Computed values

With PET-MAD, on structures that it relaxed and DFT didn't, we obtain for the (001) Cd2In2Te5 surface in C2 (remark: on (001), with the saddle 0.17 eV below the gas) a barrier to splitting gaseous H2S by a learned potential, which relaxed the structures of 0.00 eV.